Calculated properties

Formula & Symmetry & Case & Functional & Remark & Result \\
\hline
RbBiSiS4 & P21/c & electrons & HSE06+SOC & - & Seebeck coefficient at 900 K (doping 1e+18 per cm³) -658 μV/K; Seebeck coefficient at 900 K (doping 1e+19 per cm³) -460 μV/K; Seebeck coefficient at 900 K (doping 1e+20 per cm³) -263 μV/K; Seebeck coefficient at 900 K (doping 1e+21 per cm³) -78 μV/K \\
silver(I) sulfate (Ag$_2$SO$_4$) & I$\bar{4}$2m & holes & r2SCAN+SOC & - & Seebeck coefficient at 900 K (doping 1e+18 per cm³) 662 μV/K; Seebeck coefficient at 900 K (doping 1e+19 per cm³) 466 μV/K; Seebeck coefficient at 900 K (doping 1e+20 per cm³) 272 μV/K; Seebeck coefficient at 900 K (doping 1e+21 per cm³) 110 μV/K \\
ZrMo2O8 & Pmn21 & holes & HSE06+SOC & - & Seebeck coefficient at 900 K (doping 1e+18 per cm³) 817 μV/K; Seebeck coefficient at 900 K (doping 1e+19 per cm³) 619 μV/K; Seebeck coefficient at 900 K (doping 1e+20 per cm³) 420 μV/K; Seebeck coefficient at 900 K (doping 1e+21 per cm³) 223 μV/K \\
AgIn2PSe2 & I-4m2 & holes & HSE06+SOC & - & Seebeck coefficient at 900 K (doping 1e+18 per cm³) 522 μV/K; Seebeck coefficient at 900 K (doping 1e+19 per cm³) 499 μV/K; Seebeck coefficient at 900 K (doping 1e+20 per cm³) 310 μV/K; Seebeck coefficient at 900 K (doping 1e+21 per cm³) 147 μV/K \\
β-sodium bisulphate & - & electrons & HSE06+SOC & - & Seebeck coefficient at 900 K (doping 1e+18 per cm³) -558 μV/K; Seebeck coefficient at 900 K (doping 1e+19 per cm³) -360 μV/K; Seebeck coefficient at 900 K (doping 1e+20 per cm³) -175 μV/K \\
CaAgP & P$\bar{6}$2m & electrons & HSE06+SOC & - & Seebeck coefficient at 900 K (doping 1e+18 per cm³) -65 μV/K; Seebeck coefficient at 900 K (doping 1e+19 per cm³) -140 μV/K \\
alphaII-vanadium oxyphosphate & - & electrons & HSE06+SOC & The electrons are so heavy that they may hop rather than move in bands, which the calculation assumes & Seebeck coefficient at 900 K (doping 1e+18 per cm³) -860 μV/K; Seebeck coefficient at 900 K (doping 1e+19 per cm³) -662 μV/K; Seebeck coefficient at 900 K (doping 1e+20 per cm³) -464 μV/K; Seebeck coefficient at 900 K (doping 1e+21 per cm³) -264 μV/K \\
Ag2CdGeS4 & I-42m & holes & HSE06+SOC & - & Seebeck coefficient at 900 K (doping 1e+18 per cm³) 766 μV/K; Seebeck coefficient at 900 K (doping 1e+19 per cm³) 568 μV/K; Seebeck coefficient at 900 K (doping 1e+20 per cm³) 371 μV/K; Seebeck coefficient at 900 K (doping 1e+21 per cm³) 187 μV/K \\
defect chalcopyrite mercury gallium sulfide & I$\bar{4}$ & electrons & r2SCAN+SOC & - & Seebeck coefficient at 900 K (doping 1e+18 per cm³) -449 μV/K; Seebeck coefficient at 900 K (doping 1e+19 per cm³) -257 μV/K; Seebeck coefficient at 900 K (doping 1e+20 per cm³) -104 μV/K \\
tribarium silicate (Ba$_3$SiO$_5$) & P$\bar{4}$3m & electrons & r2SCAN+SOC & - & Seebeck coefficient at 900 K (doping 1e+18 per cm³) -530 μV/K; Seebeck coefficient at 900 K (doping 1e+19 per cm³) -334 μV/K; Seebeck coefficient at 900 K (doping 1e+20 per cm³) -153 μV/K; Seebeck coefficient at 900 K (doping 1e+21 per cm³) -77 μV/K \\
KNaMoO$_2$F$_4$ & P4/nmm & holes & r2SCAN+SOC & The holes are so heavy that they may hop rather than move in bands, which the calculation assumes & Seebeck coefficient at 900 K (doping 1e+18 per cm³) 814 μV/K; Seebeck coefficient at 900 K (doping 1e+19 per cm³) 616 μV/K; Seebeck coefficient at 900 K (doping 1e+20 per cm³) 417 μV/K; Seebeck coefficient at 900 K (doping 1e+21 per cm³) 214 μV/K \\
PtIn$_8$O$_8$ & Fm$\bar{3}$m & holes & r2SCAN+SOC & The undoped crystal's own electrons and holes change the coefficient by 10 μV/K or more up to 10¹⁸ per cm³ at 900 K, and the second set's often at heavier doping and lower temperature too. Those values hang on the gap, and on giving electrons and holes the same relaxation time. r2SCAN usually makes a gap too narrow. HSE06 gives these bands a gap of 1.66 eV & Seebeck coefficient at 900 K (doping 1e+18 per cm³) 214 μV/K; Seebeck coefficient at 900 K (doping 1e+19 per cm³) 601 μV/K; Seebeck coefficient at 900 K (doping 1e+20 per cm³) 412 μV/K; Seebeck coefficient at 900 K (doping 1e+21 per cm³) 210 μV/K \\